DFT results

monoclinic HfO₂(010) film with Mo(110) top and bottom electrodes and 5.6 × 10¹⁴ cm⁻² of extra oxygen, O atom (bonded to 1 Hf at 1.97 Å and 2 Mo at 2.03 to 2.09 Å; 3.4 Å from the defect's centre; 1.3 Å outside the electrode's outer plane) at Y on Hf's site (3.0 Å into the monoclinic HfO2(010) from the electrode's outer plane) in a stack by PBEsol ΔSCF on r2SCAN geometries (remark: atoms' shifts narrowly missed their lab check; one small model of the interface; atoms move off their sites; the oxide's binding energies are probably too high) -> O 1s XPS peak position in binding energy (EF = 0, calibrated to one measured peak) 531.06 eV
non-crystalline Ga-Zn oxide of metal composition Ga:Zn = 1:5, Ga atom (bonded to 4 O at 1.82 to 1.91 Å), defect-free quenched configuration #5 by r2SCAN with semicore states (remark: such values missed their lab check; a learned potential made the glass) -> quadrupole interaction constant C_Q of the ⁷¹Ga nucleus -18.5 MHz
amorphous InGaZnO_x (In/Ga/Zn molar ratio 5/1/6), O atom (neighbours Zn at 1.90 Å (which has 3 O), Zn at 1.97 Å (4 O), Zn at 2.04 Å (5 O), In at 2.48 Å (5 O); 2.96 Å from the defect) at interstitial H (charge -1; as H on metal; nearest metals Zn at 1.7 Å, In at 1.9 Å, Zn at 2.2 Å, Zn at 3.3 Å and Zn at 3.3 Å) by DFT-r2SCAN (remark: such values missed their lab check; a learned potential made the glass; usually not the lowest form at this charge) -> oxygen-17 quadrupolar coupling C_Q -1.81 MHz, η (EFG) 0.66
ZrBr* decomposition into Zr* and Br* on the Al-terminated (110) surface of D0₂₃-structured ZrAl₃ by harmonic transition-state theory on r2SCAN+rVV10//rev-vdW-DF2 (remark: the same calculation in rev-vdW-DF2 missed its lab check on barriers) -> log10 of the rate constant of the forward reaction in s⁻¹ at 200 °C -0.6, log10 of the rate constant of the forward reaction in s⁻¹ at 300 °C 1.6, log10 of the rate constant of the forward reaction in s⁻¹ at 400 °C 3.2, log10 of the backward rate constant in site⁻¹ s⁻¹ at 300 °C and unit coverages 8.2
non-crystalline Hf₀.₅Zr₀.₅O₂ layer over a non-crystalline SiO₂ underlayer, O atom (bonded to 1 Si at 1.64 Å and 2 Hf at 2.15 to 2.27 Å; 2.6 Å from the defect's centre; 0.2 Å into the amorphous SiO2 from the interface) at interstitial H (charge -1; 0.5 Å into the amorphous SiO2 from the interface) in a stack by r2SCAN ΔSCF on HSE06 geometries (remark: atoms' shifts narrowly missed their lab check; one small model of the interface; includes a wider rearrangement of the stack; includes this model's interface dipole) -> O 1s binding energy shift relative to the average inside the defect-free amorphous Hf₀.₅Zr₀.₅O₂ 0.92 eV
clean AlN(101̄0) slab, surface Al atom (bonded to 4 N, and to W of the adsorbate; 1.1 Å below the adsorbate-free surface's top heavy atom) beside reacted W(NtBu)2(NMe2)2 (split into C10H24N3W (on Al and N) and C2H6N (on Al)), adsorbed at an areal density of 0.59/nm² by HSE06 ΔSCF on r2SCAN+rVV10 geometries (remark: its lab check passed, but had no case like this; its calibration, in a metal, may not carry over; other products may be lower) -> BE(Al 2p3/2) relative to E_vac of the surface prior to adsorption (single-line experimental calibration) 77.56 eV
amorphous InGaZnO_x (In/Ga/Zn molar ratio 10/1/1), O atom (bonded to 3 In; 3.49 Å from the defect) at an O vacancy (charge 0; the missing O was bonded to 4 In; nearest metals In at 1.5 Å, In at 1.9 Å, In at 2.4 Å, In at 2.6 Å and In at 3.7 Å) by LAK on r2SCAN geometries (remark: such values missed their lab check; a learned potential made the glass; includes a lasting rearrangement of the glass) -> oxygen-17 quadrupolar coupling C_Q 4.79 MHz
C (Fd3̄m), zinc on a lattice site, charge 0, spin 1, about C2v symmetry, nucleus: C with 3 C at 1.48 to 1.51 Å and 1 Zn at 1.78 Å, 2.94 Å from the atom with the most spin, mean of 2 alike by PBEsol on HSE06 geometries -> ¹³C isotropic hyperfine parameter a_iso 4.06 MHz, axial component b of the carbon-13 hyperfine tensor (A∥ = a + 2b) 7.26 MHz, net spin within the atom's Voronoi cell 0.124 electrons
surface reaction SiClI_ads → SiI_ads + Cl_ads on C54-type TiSi₂(131) terminated by both Si and Ti atoms (axis convention a < b < c) by harmonic transition-state theory on RPBE//rev-vdW-DF2 (remark: no saddle was found on the path) -> log10 of the rate constant of the forward reaction in s⁻¹ at 200 °C 13.0, log10 of the rate constant of the forward reaction in s⁻¹ at 300 °C 13.1, log10 of the rate constant of the forward reaction in s⁻¹ at 400 °C 13.1, log10 of the backward rate constant in site⁻¹ s⁻¹ at 300 °C and unit coverages 7.2
non-crystalline In-Ga oxide of metal composition In:Ga = 1:5, Ga atom (bonded to 5 O; to 4 O without the defect; 2.54 Å from the defect) at interstitial H (charge -1; as a hydroxyl; nearest metals Ga at 2.3 Å, Ga at 2.5 Å, Ga at 2.6 Å, Ga at 2.7 Å and Ga at 2.9 Å) by DFT-r2SCAN (remark: such values missed their lab check; a learned potential made the glass; metals trap two of the electrons, and in HSE06 such forms are almost never as stable as charge +1; includes a lasting rearrangement of the glass) -> quadrupole interaction constant C_Q of the ⁷¹Ga nucleus 15.7 MHz, η (EFG) 0.57
rock-salt MgO, vanadium replacing magnesium, charge +1, spin 1, about D4h symmetry, nucleus: V with 6 O at 2.02 to 2.08 Å, part of the defect and with the most spin by PBEsol on HSE06 geometries (remark: not checked against measurements) -> eQV_zz/h (⁵¹V) 7.56 MHz
Ru(0001) bearing 4.0 terrace O per nm², etch step *RuO3 + *O → RuO4(g) (the Ru is an adatom, and takes O from the terrace), surface area of 1.01 nm² per cell by RPBE//r2SCAN+rVV10 (remark: not checked against measurements; a lower path may exist; a structure isn't fully relaxed; other bonds change too; the saddle may be that of another motion) -> forward activation energy 1.16 eV, reverse reaction barrier with an intermediate as the initial state 0.12 eV